First-principles data

crystal  symmetry  system  method  remark  theoretical smallest direct gap [eV]  measured
C4H6N4O3Se2  P-1  -2.4% biaxial strain in the (100) plane  HSE06+D3(BJ)  -  4.269  -
rhombohedral cadmium metastannate  -  uniaxial [1-100] strain of +2.4%, laterally clamped  GW (G0W0 from HSE06)  -  2.983  unstrained CdSnO3 (ilmenite, R-3): band gap = 3.07 eV
Al2Te3  I41md  -  revPBE0  -  3.391  Al2Te3 (hexagonal, P63mc): band gap = 2.2 eV
orthorhombic CdSn3Zn2O6  Cmm2  in the MgSn3Zn2O6 lattice  rev-vdW-DF2  doubtful: the gap is so narrow that the bands may be crossed or inverted  0.169  -